A freestanding sheet of SnPbSSe was studied in DFT (LDA) (remark: doubtful), where its mixing enthalpy ΔH$_{mix}$ with respect to Sn$_2$SSe and Pb$_2$SSe in the same 2D structure equals 0.382 meV per atom.